KO₃Cl, thin film exposing the (010) face, with a thickness of about 11 Å by DFT-LDA -> IP 6.8 eV
aluminium arsenide, thin film exposing the (101̄0) face, approximately 14 Å thick, with N on the outermost As sites by GGA-PBEsol -> IP 4.8 eV
In₅GaSe₆, 2D form by PBE+rVV10L (remark: doubtful) -> IP 5.9 eV
alpha-cristobalite-like CO2 (P41212), (100) surface, 4.0 Å film by PBE0@PBE -> IP 9.6 eV
Si2N2O (Cmc21), (010) surface, 11.0 Å film by GGA-PBEsol -> IP 6.6 eV
scandium sesquioxide (P3̄m1), (0001) face, 5.5-Å-thick slab by HSE06 hybrid DFT -> IP 8.2 eV
PbSnS2 (R-3m), (10-10) surface, 4.8 Å film by DFT-LDA -> IP 5.2 eV
TaVO5 (P21/m), (010) surface, 9.3 Å film by PBE+U -> IP 6.1 eV